Simulation summary

r2SCAN+D3(BJ)-ATM+SOC predicts that AlRu₃Ti₄ (Pmmm) has a density of electronic states g(E) within roughly 0.2 eV on either side of the Fermi level of 0.428 states/eV per atom. DFT (LDA) gives Pd₅Zr (Cmmm) a density of electronic states g(E) within roughly 0.2 eV on either side of the Fermi level of 0.449 states/eV per atom. LAK predicts that Pt2PdAl (Fmmm) has a density of electronic states g(E) within roughly 0.2 eV on either side of the Fermi level of 0.506 states/eV per atom. MS2 gives BaInGa3 (I-4m2) (+3% biaxial strain in the (001) plane) a density of electronic states g(E) within roughly 0.2 eV on either side of the Fermi level of 0.293 states/eV per atom, a strain energy of 9.990 meV/atom and a mean in-plane normal stress in the tension-positive convention of 1.948 GPa. TPSS gives PbSi₂Sn₃ (Imm2) ((100) biaxial strain, ε = +2.4%) a density of electronic states g(E) within roughly 0.2 eV on either side of the Fermi level of 0.134 states/eV per atom. r2SCAN+rVV10 gives PPdRu (P4/nmm) (using the CoPdP cell parameters) a density of electronic states g(E) within roughly 0.2 eV on either side of the Fermi level of 0.657 states/eV per atom. BLYP predicts that MoTa₅ (Cmmm) has a density of electronic states g(E) within roughly 0.2 eV on either side of the Fermi level of 1.143 states/eV per atom. WC predicts that La₂MgY (P4mm) ((001) biaxial strain, ε = -1.6%) has a density of electronic states g(E) within roughly 0.2 eV on either side of the Fermi level of 1.330 states/eV per atom and an average v_F of 2.787 10⁵ m/s. When unstrained Fe3Si (D0_3 (AlFe3 type), Fm-3m) is measured, the ordered moment is 2.2 μB (for Fe, 0 K, C site). DFT-r2SCAN gives gupeiite (triiron silicide) ([001] axis strained uniaxially by -2.4%) a density of electronic states g(E) within roughly 0.2 eV on either side of the Fermi level of 0.732 states/eV per atom, an average v_F of 4.021 10⁵ m/s, an electron spin polarization in an energy window around E_F of -43.88 %, a maximum local spin moment of 2.660 μB, a strain energy of 0.881 meV/atom and a tension-positive uniaxial stress of -0.970 GPa. DFT-HSE06 gives SnV₅ (Cmmm) a density of electronic states g(E) within roughly 0.2 eV on either side of the Fermi level of 0.526 states/eV per atom. SOGGA11 gives SnVZr (I4/mmm) a density of electronic states g(E) within roughly 0.2 eV on either side of the Fermi level of 0.728 states/eV per atom. r2SCAN+rVV10 gives Ag₄ScSr₂YZn₂ (C222) a density of electronic states g(E) within roughly 0.2 eV on either side of the Fermi level of 0.830 states/eV per atom. DFT-r2SCAN gives AsCLa₃ (Pm3̄m) a density of electronic states g(E) within roughly 0.2 eV on either side of the Fermi level of 0.693 states/eV per atom, an unscreened plasma energy averaged over polarisation directions of 4.386 eV and a (ρλ)_avg over directions of 13.95 10⁻¹⁶ Ω m². DFT (LDA) gives Al₃Co₂Rh (Cmmm) (using the Ru₂RhAl₃ cell parameters) a density of electronic states g(E) within roughly 0.2 eV on either side of the Fermi level of 0.554 states/eV per atom. DFT-HSE06 predicts that Mg2RuIn (P63/mmc) has a density of electronic states g(E) within roughly 0.2 eV on either side of the Fermi level of 0.462 states/eV per atom. DFT-PBEsol gives V4Ni (C2/m) (+1.5% biaxial strain in the (001) plane) a density of electronic states g(E) within roughly 0.2 eV on either side of the Fermi level of 1.069 states/eV per atom, a strain energy of 4.701 meV/atom and a mean in-plane normal stress in the tension-positive convention of 4.421 GPa.